DFT results

With r²SCAN+rVV10, we obtain for C₁₁H₉Cl₂NO₂ (P1̄) an energy above hull of 382 meV/atom, a cohesive energy of 4.87 eV/atom and a density of 1.61 g/cm³.
With r²SCAN+rVV10, we obtain for F₄H₂O₃Te₂ (Fdd2) an electron mass (along a) of 1.2 m_e, an electron mass (along c) of 4.1 m_e and an electron mass (along b) of 8.8 m_e.
With r²SCAN+rVV10, we obtain for BaPdTe₃Zr (P2₁/m) a states at the Fermi level of 0.12 per eV per atom.
With r2SCAN, we obtain for Ba₃Ca₃Sr₈ (C2/m) a computed band gap of 0.00 eV.